First-principles data

[DFT-r2SCAN] ordered Ge₀.₂Si₀.₈C (No. 44), silicon-site boron (site 1 of 2), 25% B doping: cell parameter a = 3.041 Å, b-axis length = 15.20 Å, lattice parameter c = 4.299 Å, mean dopant-site bond length (CN = 4) = 1.737 Å, change in average atomic volume = -6.536 %
[DFT-PBEsol] AgCuIn4 (I422): formation enthalpy = -0.02 eV per atom
[PBE+D3(BJ)] LaAl3, (0001) film, about 9 Å thick, with In for the outermost Al: workfunction = 3.71 eV
[DFT-PBEsol] ordered Hf₀.₅Ti₀.₅Si(010) (No. 26), slab thickness = 10.2 Å: density of states N(E) averaged over approximately EF ± 0.2 eV = 0.689 states/eV per atom